DFT results

At the r2SCAN+rVV10 level, the ligand transfer F* + SiHCl(CH3)2 → H* + SiFCl(CH3)2, which hands H to a top Zr atom (originally bonded to 6 F) on beta-ZrF<sub>4</sub> (100) (1.54 nm² surface cell) shows a transition-state Bader charge of the reacting Zr atom of 2.80 e, a transition-state Bader charge of the reacting F atom of -0.81 e, a transition-state Bader charge of the reacting Si atom of 2.96 e and a transition-state Bader charge of the reacting H atom of -0.59 e.